DFT results

When Hf2MoN3 [P-6m2] is calculated with MVS, the average DOS within approximately ±0.4 eV of the Fermi level is 0.519 states/eV per atom.

We ran LDA on Cu2Al3 [P-3m1] and found that its average DOS within approximately ±0.4 eV of the Fermi level is 0.273 states/eV per atom.

We ran HSE12s on a neutral missing Mo atom (V_{Mo}) (site 3 of 3) in Mo7Ag [P4/mmm] (32-atom supercell) and found that its average DOS within approximately ±0.4 eV of the Fermi level is 0.693 states/eV per atom.

When neutral Te on the Se site (Te_{Se}) in ordered YTe0.5Se0.5 [R3m] (28-atom supercell) is calculated with PBEsol (remark: doubtful: the average over energy may be far from the value at the Fermi level itself, and can even change the other way), the average DOS within approximately ±0.4 eV of the Fermi level is 0.345 states/eV per atom.

We ran v2-sregTM on neutral Zr on the Hf site (Zr_{Hf}) in HfZr2CrN4 [I-4m2] (32-atom supercell) and found that its average DOS within approximately ±0.4 eV of the Fermi level is 0.361 states/eV per atom, its spin polarization near EF is 27.63 %, its total magnetic moment per cell is 11.97 Bohr magnetons and its maximum atom-resolved spin moment is 2.933 Bohr magnetons.

When a neutral missing Zn atom (V_{Zn}) (6-fold site) in CaZn2 [P63/mmc] (36-atom supercell) is calculated with vdW-DF2, the average DOS within approximately ±0.4 eV of the Fermi level is 0.516 states/eV per atom.

We ran PBEsol on CoRu3Ni3 [Imm2] and found that its average DOS within approximately ±0.4 eV of the Fermi level is 1.371 states/eV per atom, its spin polarization near EF is -13.67 % and its maximum atom-resolved spin moment is 1.361 Bohr magnetons.

When CaRh2GaGe [I4mm] is calculated with AM05, the average DOS within approximately ±0.4 eV of the Fermi level is 0.408 states/eV per atom.

When Hf substituting for vanadium (Hf_{V}) in Ti5VC3 [Cmmm] (1-in-4 replacement) is calculated with mBEEF, the average DOS within approximately ±0.4 eV of the Fermi level is 0.617 states/eV per atom.

When As substituting for P (As_{P}) (next to 2 Pd and 2 Si) in PdSi2P3 [Imm2] (1-in-15 replacement) is calculated with WC, the average DOS within approximately ±0.4 eV of the Fermi level is 0.154 states/eV per atom.

When Na substituting for Cd in CdO [Fm-3m] (6.25% Na) is calculated with v2-sregTM, the average DOS within approximately ±0.4 eV of the Fermi level is 0.459 states/eV per atom.

We ran r2SCAN+SOC on Al substituting for Ti (Al_{Ti}) in CdI2-type titanium ditelluride (1-in-9 replacement) and found that its average DOS within approximately ±0.4 eV of the Fermi level is 0.415 states/eV per atom.

When Ag substituting for Cu (Ag_{Cu}) in NiAs-type SnCu (1-in-16 replacement) is calculated with r2SCAN (remark: doubtful), the average DOS within approximately ±0.4 eV of the Fermi level is 0.289 states/eV per atom.

We ran PBEsol on Se substituting for C (Se_{C}) in V2GaC MAX phase (1-in-8 replacement) and found that its average DOS within approximately ±0.4 eV of the Fermi level is 0.649 states/eV per atom.

We ran LDA on neutral Co on the Zr site (Co_{Zr}) in ZrCo5 [F-43m] (24-atom supercell) and found that its average DOS within approximately ±0.4 eV of the Fermi level is 1.422 states/eV per atom, its spin polarization near EF is -64.98 %, its total magnetic moment per cell is 30.54 Bohr magnetons and its maximum atom-resolved spin moment is 1.784 Bohr magnetons.

We ran r2SCAN on Pb substituting for Ag (Pb_{Ag}) in Y4Ag [I4/m] (1-in-5 replacement) and found that its average DOS within approximately ±0.4 eV of the Fermi level is 1.282 states/eV per atom.